| compound | space group | case | theory | remark | result |
|---|---|---|---|---|---|
| monoclinic hafnium(IV) oxide | P2$_{1}$/c, No. 14 | (Cu$_{i}$–Mg$_{Hf}$) defect complex, in its lowest form at each charge | HSE | not checked against measurements | acceptor level (0/-) above E$_{v}$ 3.18 eV; linear pressure coefficient of ε(0/-1) − E$_{VBM}$ 6 meV/GPa; shift per unit pressure of the (0/-1) trap depth measured from the conduction band edge, E$_{C}$ − E$_{T}$ -6 meV/GPa |
| beta-Si3N4 | P63/m | Si on N's site next to a vacancy of N, on the N site with 3 Si neighbours at a mean 1.74 Å and the N site with 3 Si neighbours at a mean 1.74 Å, net spin 1 μB at charge -1 and 0 μB at charge -2 | HISS | one charge is never the lowest (negative U); this method missed its lab check | double acceptor level (-/2-) above E$_{v}$ 4.26 eV; double acceptor level (-/2-) below E$_{c}$ 2.37 eV |
| 4H-carborundum | - | Pt$_{i}$ center, net spin 0 μB at charge +2 and 1 μB at charge +1 | HISS | this method missed its lab check | double donor level (2+/+) above E$_{v}$ 0.91 eV; double donor level (2+/+) below E$_{c}$ 2.77 eV |
| 1T-hafnium(IV) sulfide | P$\bar{3}$m1, No. 164 | Zn$_{Hf}$ center | r2SCAN+rVV10 with HSE06 band edges | - | transition level (0/2-) above E$_{v}$ 0.48 eV; transition level (0/2-) below E$_{c}$ 1.37 eV |
| ordered Hf$_{0.5}$Zr$_{0.5}$O$_{2}$ | P2$_{1}$, No. 4 | S$_{O}$ center, an ordered alloy, on the 2a site with 2 Zr + 1 Hf + 1 O neighbours at a mean 2.21 Å | HSE | a charge may not be stable; the host's gap may be too narrow | transition level (4+/2+) above E$_{v}$ 1.41 eV; transition level (4+/2+) below E$_{c}$ 4.34 eV; transition level (2+/0) above E$_{v}$ 1.96 eV; transition level (2+/0) below E$_{c}$ 3.79 eV; acceptor level (0/-) above E$_{v}$ 5.36 eV; acceptor level (0/-) below E$_{c}$ 0.39 eV |
| α-quartz silicon(IV) oxide | P3$_{2}$21, No. 154 | Au$_{i}$ center, net spin 1 μB at charge +2 and 0 μB at charge +1 | r²SCAN | one charge would lose its carrier to a band; this method missed its lab check | double donor level (2+/+) above E$_{v}$ -0.04 eV; double donor level (2+/+) below E$_{c}$ 6.65 eV |
| Pd on Se's site in free-standing monolayer PdSe2 (pentagonal) | - | - | dielectric-dependent range-separated hybrid r2SCAN | such values missed their lab check | acceptor level (0/-) above E$_{v}$ 2.28 eV; acceptor level (0/-) below E$_{c}$ 0.52 eV; ε(0/-1) vs. vacuum -4.02 eV |
| free-standing ML h-BN containing the O_B–H adatom complex | - | - | rev-vdW-DF2 | the electrons may not be bound; such values missed their lab check | double acceptor level (-/2-) above E$_{v}$ 5.36 eV; ε(-1/-2) vs. vacuum -0.61 eV |
| ZnInGaO$_{4}$ (IGZO) | R3m, No. 160 | Hf$_{Ga}$ center | r2SCAN with HSE06 band edges + a hydrogenic model with r2SCAN's band mass | spin-orbit coupling matters here, and is left out; less sure for a partly filled d or f shell; the host's gap may be too narrow; this method missed its lab check | donor level (+/0) above E$_{v}$ 3.00 eV; donor level (+/0) below E$_{c}$ 0.03 eV |
| cubic diamond (carbon) | - | Nb$_{C}$ center, in its lowest form at each charge | HSE | - | acceptor level (0/-) above E$_{v}$ 3.69 eV; linear pressure coefficient of ε(0/-1) − E$_{VBM}$ 2 meV/GPa; shift per unit pressure of the (0/-1) trap depth measured from the conduction band edge, E$_{C}$ − E$_{T}$ 3 meV/GPa |
| Mg interstitial in a-AlN | - | mean over cells' lowest sites | DD-PBE0 on r2SCAN geometries | not checked against measurements; a learned potential made the glass; a charge between them is left out, as it didn't stay on the guest | transition level (2+/0) above E$_{v}$ 2.62 eV |
| anatase TiO2 | I41/amd | interstitial F | DD-RSH-CAM | a lower state may be missing; the guest may have taken a host atom's site; this method missed its lab check | double donor level (2+/+) above E$_{v}$ 1.66 eV; double donor level (2+/+) below E$_{c}$ 3.00 eV; transition level (+/-) above E$_{v}$ 3.11 eV; transition level (+/-) below E$_{c}$ 1.55 eV |
| Sn_Ga in free-standing monolayer GaTe | - | - | dielectric-dependent range-separated hybrid r2SCAN | such values missed their lab check | donor level (+/0) above E$_{v}$ 1.71 eV; donor level (+/0) below E$_{c}$ 1.12 eV; ε(+1/0) vs. vacuum -4.37 eV; acceptor level (0/-) above E$_{v}$ 2.19 eV; acceptor level (0/-) below E$_{c}$ 0.64 eV; ε(0/-1) vs. vacuum -3.89 eV |
| tetragonal BaTiO3 | P4mm | Cr on Ba's site | HSE | the perfect host is probably unstable at 0 K; less sure for a partly filled d or f shell; a charge may not be stable; the host's gap is unsure; this method missed its lab check | transition level (4+/3+) above E$_{v}$ 0.04 eV; transition level (4+/3+) below E$_{c}$ 3.33 eV |
| α-aluminum(III) oxide | - | Ir$_{i}$ center, net spin 0 μB at charge +3 and 1 μB at charge +2, in a metastable form at charge +3 | HISS | the same atoms are lower as another defect; this method missed its lab check | triple donor level (3+/2+) above E$_{v}$ 4.83 eV; triple donor level (3+/2+) below E$_{c}$ 4.61 eV |
| monolayer puckered SnSe (free-standing) containing Sn_Se | - | - | r2SCAN+rVV10 | one charge is never the lowest in HSE06 (negative U); such values missed their lab check | donor level (+/0) above E$_{v}$ 0.19 eV; donor level (+/0) below E$_{c}$ 1.20 eV; ε(+1/0) vs. vacuum -4.46 eV |
| titanium atom replacing tungsten in a free-standing 2H-WS$_{2}$ monolayer | - | - | r2SCAN+rVV10 | depends on the cell's size; such values missed their lab check | donor level (+/0) above E$_{v}$ -0.18 eV; donor level (+/0) below E$_{c}$ 2.15 eV; ε(+1/0) vs. vacuum -6.13 eV |
| cubic BAs | F-43m | N on As's site | G0W0 from r2SCAN + r2SCAN relaxation energies | not converged with the cell's size; not checked against measurements | acceptor level (0/-) above E$_{v}$ 1.89 eV |
| WO$_{3}$ (tungstia) | P2$_{1}$/c, No. 14 | As$_{W}$ center | DD-RSH-CAM | the carriers may be the host's own; a charge may not be stable; this method missed its lab check | triple donor level (3+/2+) above E$_{v}$ 1.75 eV; triple donor level (3+/2+) below E$_{c}$ 2.14 eV |
| wurtzite AlN | P63mc | Li on Al's site next to Ti on Al's site, in its lowest form at each charge | r²SCAN | its two charges lie on unlike sites or axes; not checked against measurements | acceptor level (0/-) above E$_{v}$ 0.87 eV; linear pressure coefficient of ε(0/-1) − E$_{VBM}$ -4 meV/GPa; shift per unit pressure of the (0/-1) trap depth measured from the conduction band edge, E$_{C}$ − E$_{T}$ 46 meV/GPa |
| substitutional N at the O site in amorphous Ga$_{2}$O$_{3}$ | - | at an O site originally bonded to Ga at 1.82 Å, Ga at 1.84 Å, Ga at 1.89 Å | HSE | a learned potential made the glass; not checked against measurements, and a related check on crystals missed; one site in one model | transition level (+/-) above E$_{v}$ 2.23 eV |
| 2H-moly disulfide | P6$_{3}$/mmc, No. 194 | Zn$_{i}$ center | HSE | a lower state may be missing; this method missed its lab check | double donor level (2+/+) above E$_{v}$ 0.58 eV; double donor level (2+/+) below E$_{c}$ 0.87 eV; donor level (+/0) above E$_{v}$ 0.90 eV; donor level (+/0) below E$_{c}$ 0.55 eV |
| O-site N in amorphous In-Zn mixed oxide ([In]:[Zn] = 1:2) | - | at an O site originally bonded to Zn at 1.88 Å, In at 2.03 Å, In at 2.05 Å | r²SCAN | a learned potential made the glass; not checked against measurements, and a related check on crystals missed; one site in one model | transition level (+/-) above E$_{v}$ 0.31 eV |
| Fe atom at an interstitial site inside a suspended 2H-MoSe$_{2}$ monolayer | - | - | dielectric-dependent range-separated hybrid r2SCAN | the same atoms are lower as another defect; such values missed their lab check | donor level (+/0) above E$_{v}$ 1.39 eV; donor level (+/0) below E$_{c}$ 1.04 eV; ε(+1/0) vs. vacuum -4.59 eV; acceptor level (0/-) above E$_{v}$ 1.81 eV; acceptor level (0/-) below E$_{c}$ 0.62 eV; ε(0/-1) vs. vacuum -4.17 eV |